Simulation summary

When CO2-V is calculated with r²SCAN+rVV10, the density is 3.26 g/cm^3, the signed distance to the hull of all other phases (positive above) is 365 meV atom⁻¹ and the energy of cohesion is 5.49 eV per atom. When CO2 (solid, Pa-3) is measured, the density is 1.53 g/cm³ (solid).

When Cs8Mo3O12(AsO4) (P1) is calculated with r²SCAN+U, the density is 4.31 g/cm^3 and the signed distance to the hull of all other phases (positive above) is 26 meV atom⁻¹.

When NaSr4SnSe2S2 (P-42m) is calculated with DFT-r2SCAN, the density is 4.04 g/cm^3, the signed distance to the hull of all other phases (positive above) is 53 meV atom⁻¹, the energy of cohesion is 4.19 eV per atom and the total density of states (TDOS) at E_F is 0.03 per eV per atom.

We ran DFT-r2SCAN on Si5O4Se6 (C2221) and found that its density is 2.64 g/cm^3, its signed distance to the hull of all other phases (positive above) is 60 meV atom⁻¹ and its energy of cohesion is 4.79 eV per atom.

When Ti15SiO32 (I-4m2) is calculated with r²SCAN+U, the density is 3.86 g/cm^3 and the signed distance to the hull of all other phases (positive above) is 24 meV atom⁻¹.

When Pd2Cu3Hg2 (Cmcm) is calculated with DFT-r2SCAN, the density is 12.52 g/cm^3, the signed distance to the hull of all other phases (positive above) is 40 meV atom⁻¹, the energy of cohesion is 3.06 eV per atom and the total density of states (TDOS) at E_F is 0.29 per eV per atom.

When Bi8Ge3O18 (Cc) is calculated with DFT-r2SCAN, the density is 8.31 g/cm^3, the signed distance to the hull of all other phases (positive above) is 28 meV atom⁻¹ and the energy of cohesion is 4.27 eV per atom.

We ran DFT-r2SCAN on Mg3ZnO4 (Cm) and found that its density is 3.56 g/cm^3, its signed distance to the hull of all other phases (positive above) is 82 meV atom⁻¹ and its energy of cohesion is 4.80 eV per atom.

We ran DFT-r2SCAN on La2Be29Si4 (P321) and found that its density is 2.96 g/cm^3, its signed distance to the hull of all other phases (positive above) is 41 meV atom⁻¹, its energy of cohesion is 3.99 eV per atom and its total density of states (TDOS) at E_F is 0.14 per eV per atom.

When NdB6 (Pm-3m) is calculated with DFT-PBEsol, the density is 5.00 g/cm^3, the signed distance to the hull of all other phases (positive above) is -53 meV atom⁻¹ and the total density of states (TDOS) at E_F is 0.11 per eV per atom. Measurements on it find a density of 4.948 g/cm³.

When ErVO4 (I41/a) is calculated with r²SCAN+rVV10, the density is 6.86 g/cm^3 and the signed distance to the hull of all other phases (positive above) is 7 meV atom⁻¹.

We ran DFT-r2SCAN on Ba2ThO4 (Pbam) and found that its density is 7.01 g/cm^3, its signed distance to the hull of all other phases (positive above) is -20 meV atom⁻¹ and its energy of cohesion is 6.45 eV per atom.

We ran r²SCAN+rVV10 on Mg4Sn11Te16 (P4/mmm) and found that its density is 6.01 g/cm^3, its energy of cohesion is 3.18 eV per atom and its total density of states (TDOS) at E_F is 0.289 per eV per atom.

When Hf6Ge7Se7 (Amm2) is calculated with r²SCAN+rVV10, the density is 9.18 g/cm^3, the signed distance to the hull of all other phases (positive above) is 85 meV atom⁻¹, the energy of cohesion is 5.33 eV per atom and the total density of states (TDOS) at E_F is 0.12 per eV per atom.

When Fe7CrMo12O48 (P1) is calculated with r²SCAN+U, the density is 3.55 g/cm^3 and the signed distance to the hull of all other phases (positive above) is 0 meV atom⁻¹.

When TaZnGa2 (Cmmm) is calculated with DFT-r2SCAN, the density is 10.23 g/cm^3, the signed distance to the hull of all other phases (positive above) is 70 meV atom⁻¹, the energy of cohesion is 3.92 eV per atom and the total density of states (TDOS) at E_F is 0.29 per eV per atom.

We ran DFT-r2SCAN on CsSc8Ge4N3 (P4/mmm) and found that its density is 4.16 g/cm^3, its signed distance to the hull of all other phases (positive above) is 223 meV atom⁻¹, its energy of cohesion is 5.04 eV per atom and its total density of states (TDOS) at E_F is 0.42 per eV per atom.

When LiP3H2 (P21/c) is calculated with DFT-r2SCAN, the density is 1.60 g/cm^3, the signed distance to the hull of all other phases (positive above) is 46 meV atom⁻¹ and the energy of cohesion is 2.95 eV per atom.

We ran DFT-r2SCAN on Rb2LiAlF6 (Fm-3m) and found that its density is 4.02 g/cm^3 and its energy of cohesion is 4.64 eV per atom.

When ZnNiF6 (R-3) is calculated with r²SCAN+rVV10, the density is 4.60 g/cm^3, the signed distance to the hull of all other phases (positive above) is -99 meV atom⁻¹ and the energy of cohesion is 3.54 eV per atom.

When Nb8O9N7 (Pmm2) is calculated with DFT-r2SCAN, the density is 5.25 g/cm^3, the signed distance to the hull of all other phases (positive above) is 70 meV atom⁻¹, the energy of cohesion is 6.63 eV per atom and the total density of states (TDOS) at E_F is 0.11 per eV per atom.

When TlAsO2 (Ama2) is calculated with DFT-r2SCAN, the density is 6.11 g/cm^3, the signed distance to the hull of all other phases (positive above) is 62 meV atom⁻¹ and the energy of cohesion is 3.75 eV per atom.

We ran DFT-r2SCAN on Mn6Co13 (R-3) and found that its density is 8.23 g/cm^3, its signed distance to the hull of all other phases (positive above) is 3 meV atom⁻¹, its energy of cohesion is 4.39 eV per atom and its total density of states (TDOS) at E_F is 0.31 per eV per atom.

We ran DFT-r2SCAN on Ga2SbAsSe2 (Pbam) and found that its density is 5.00 g/cm^3 and its energy of cohesion is 3.18 eV per atom.

When CsAlTaSi2N5 (Cm) is calculated with DFT-r2SCAN, the density is 3.59 g/cm^3, the signed distance to the hull of all other phases (positive above) is 78 meV atom⁻¹, the energy of cohesion is 5.73 eV per atom and the total density of states (TDOS) at E_F is 0.15 per eV per atom.

When Co18Ni14IrCu8Au2 (R-3m) is calculated with DFT-r2SCAN, the density is 10.24 g/cm^3, the signed distance to the hull of all other phases (positive above) is 64 meV atom⁻¹, the energy of cohesion is 4.50 eV per atom and the total density of states (TDOS) at E_F is 0.70 per eV per atom.

We ran DFT-r2SCAN on RaSr2(O2)3 (P-1) and found that its density is 5.90 g/cm^3, its signed distance to the hull of all other phases (positive above) is 19 meV atom⁻¹ and its energy of cohesion is 4.49 eV per atom.

We ran DFT-r2SCAN on KBa3CdAsS3 (R3m) and found that its density is 4.09 g/cm^3, its signed distance to the hull of all other phases (positive above) is 64 meV atom⁻¹ and its energy of cohesion is 3.94 eV per atom.

When Cs2Sb2TeSe3 (P-1) is calculated with r²SCAN+rVV10, the density is 4.90 g/cm^3, the signed distance to the hull of all other phases (positive above) is 9 meV atom⁻¹ and the energy of cohesion is 3.01 eV per atom.

We ran r²SCAN+U+rVV10 on Co4(HPO2Cl)(H2PO2)3Cl4·4H2O (P1) and found that its density is 2.55 g/cm^3 and its signed distance to the hull of all other phases (positive above) is 38 meV atom⁻¹.

We ran r²SCAN+U on Rb2CrO4 (Fddd) and found that its density is 3.37 g/cm^3. Experimentally, Rb2CrO4 (Pnma) has a density of 3.518 g/cm³ (298 K).

We ran r²SCAN+rVV10 on Ba4CaO5 (R-3m) and found that its density is 5.92 g/cm^3 and its energy of cohesion is 5.41 eV per atom.